At the DFT-r2SCAN level, Ca4MnS5 [P4/nmm] shows a theoretical least direct gap of 1.22 eV.